Task: estimate the WC result for lanthanum yttriate [P3m1] ((10-10) in-plane biaxial strain of +0.75%).
Answer: mean atomic volume 14.8 Å³ per atom